1. Ti2TaRu4Al (R3m), Nb replacing Ta, site fraction 1/4: r2SCAN meta-GGA lattice constant a 4.342 Å, lattice constant c 21.32 Å, mean distance from the doped site to its 8 nearest neighbours 2.665 Å, change in volume per atom 0.015 %
2. ReCr2O6 (P4_2/mnm), (100) facet, 6.7 Å thick: r2SCAN meta-GGA net moment 0.70 μB per atom
3. CaCrF5 (C2/m), Ni replacing Cr (site 1 of 2), site fraction 1/4: WC (remark: doubtful: it includes the strain energy of another functional's geometry) substitution energy 4.08 eV
4. LaPt2Zn2 (I4/mmm): r2SCAN+D3(BJ)-ATM energy of formation -0.89 eV per atom
5. InGaSe2 (P-6m2), Sn replacing Ga (next to 1 In and 3 Se), site fraction 1/12: GAM (remark: doubtful) net spin moment of the cell 0.334 μB, largest spin moment on one atom 0.058 μB
6. Ba2CoMoO6 (Fm-3m), V substituting for Mo, 1 in 4: r2SCAN meta-GGA (remark: doubtful: the reference from which the result counts may be unsound) substitution energy -0.36 eV
7. Mn4CrSe8 (R-3m), Co replacing Mn (site 1 of 2), site fraction 1/8: DFT (PBEsol) substitution energy 0.77 eV
8. CdSiAs2 (P-4m2), B replacing Si, site fraction 1/8: SevenNet-0 (machine-learned potential) substitution energy 0.75 eV